K2CoPt2S4 (C2/m) was studied in r²SCAN+U, where its total magnetic moment per atom equals 0.00 Bohr magnetons per atom.
Sc3Ir4Ga (Pmmm) was studied in DFT (r2SCAN), where its calculated energy band gap equals 0.00 eV.